{"compound": "Hf2Pd12Cu2I3", "space_group": "P-4m2, #115", "method": "r²SCAN+rVV10", "formation energy from the elements [eV per atom]": -0.38}
{"compound": "In3SbS2", "space_group": "Pmn21, #31", "method": "r²SCAN+rVV10", "formation energy from the elements [eV per atom]": -0.44}
{"compound": "CsYH4", "space_group": "P4/nbm, #125", "method": "r2SCAN", "formation energy from the elements [eV per atom]": -0.42}
{"compound": "CsMgAlS3", "space_group": "C2221, #20", "method": "r²SCAN+rVV10", "formation energy from the elements [eV per atom]": -1.46}
{"compound": "SmPt3Ge", "space_group": "P4/nmm, #129", "method": "r2SCAN", "formation energy from the elements [eV per atom]": -0.97}
{"compound": "Li3BiZn2O6", "space_group": "P3112", "method": "r²SCAN+rVV10", "formation energy from the elements [eV per atom]": -1.69}
{"compound": "Ca3PoO6", "space_group": "R-3, #148", "method": "r2SCAN", "formation energy from the elements [eV per atom]": -2.40}
{"compound": "W4BeB4", "space_group": "Cmcm, #63", "method": "PBEsol", "formation energy from the elements [eV per atom]": -0.37}
{"compound": "Ni7Ga16SeS32", "space_group": "C2/m", "method": "r²SCAN+rVV10", "formation energy from the elements [eV per atom]": -0.68}
{"compound": "Zn22Be3S24", "space_group": "P1", "method": "r2SCAN", "formation energy from the elements [eV per atom]": -0.94}
{"compound": "NiTi7O16", "space_group": "P21/m", "method": "r2SCAN", "formation energy from the elements [eV per atom]": -2.98}
{"compound": "SrYSc4Ga2Si2S2", "space_group": "Pmmn, #59", "method": "r2SCAN", "formation energy from the elements [eV per atom]": -1.28}
{"compound": "MgBe4Se2S3", "space_group": "C2, #5", "method": "r²SCAN+rVV10", "formation energy from the elements [eV per atom]": -1.16}
{"compound": "BaSr2Nb6F20", "space_group": "C2/c, #15", "method": "r2SCAN", "formation energy from the elements [eV per atom]": -3.33}
{"compound": "yttrium orthoaluminate (YAlO3)", "space_group": "Imma, #74", "method": "r2SCAN", "formation energy from the elements [eV per atom]": -3.61, "experiment": "YAlO3 (perovskite, Pnma): formation enthalpy -1813.4 kJ/mol (298 K)"}
{"compound": "MgZnS2", "space_group": "R3m", "system": "no spin", "method": "r2SCAN", "formation energy from the elements [eV per atom]": -1.30}
{"compound": "Sr3NiCu3", "space_group": "C2/m, #12", "method": "r2SCAN", "formation energy from the elements [eV per atom]": -0.01}
{"compound": "ScHf2Ti3N6", "space_group": "C2/m", "method": "r2SCAN", "formation energy from the elements [eV per atom]": -1.97}
{"compound": "Ge6SiO8", "space_group": "F-43m, #216", "method": "r2SCAN", "formation energy from the elements [eV per atom]": -1.53}
{"compound": "Y5Os4Ge10", "space_group": "P4/mbm", "method": "r2SCAN", "formation energy from the elements [eV per atom]": -0.60}
{"compound": "IrIn3", "space_group": "I-4, #82", "method": "r2SCAN", "formation energy from the elements [eV per atom]": -0.17}
{"compound": "CeGd3O6", "space_group": "Ia-3, #206", "method": "r2SCAN", "formation energy from the elements [eV per atom]": -3.71}
{"compound": "Ca2RhH6", "space_group": "Fm-3m, #225", "method": "r2SCAN", "formation energy from the elements [eV per atom]": -0.65}
{"compound": "V2B3", "space_group": "Cmcm, #63", "system": "spin-unpolarized", "method": "r2SCAN", "formation energy from the elements [eV per atom]": -0.85, "experiment": "V2B3 (Cmcm): formation enthalpy -345.18 kJ/mol (298 K)"}
{"compound": "BaSnAs2", "space_group": "I4/mcm, #140", "method": "r²SCANh", "formation energy from the elements [eV per atom]": -0.79}
{"compound": "Ba4Y3H17", "space_group": "R-3, #148", "method": "r2SCAN", "formation energy from the elements [eV per atom]": -0.67}
{"compound": "PaNi5", "space_group": "F-43m, #216", "method": "r2SCAN", "formation energy from the elements [eV per atom]": -0.34}
{"compound": "Sr4Pb4FeAl3V4O24", "space_group": "P-43m, #215", "method": "HSE06", "formation energy from the elements [eV per atom]": -2.34}
{"compound": "Na4TiTeSe3", "space_group": "P21", "method": "r²SCAN+rVV10", "formation energy from the elements [eV per atom]": -1.26}
{"compound": "β-SO3", "space_group": "P21/c", "method": "r2SCAN", "formation energy from the elements [eV per atom]": -1.12, "experiment": "formation enthalpy -454.51 kJ/mol (beta)"}
{"compound": "BeAlGe2AsTe", "space_group": "P3m1, #156", "method": "r²SCAN+rVV10", "formation energy from the elements [eV per atom]": -0.28}
{"compound": "cadmium orthosilicate (Cd2SiO4)", "space_group": "R-3, #148", "method": "r²SCAN+rVV10", "formation energy from the elements [eV per atom]": -2.04}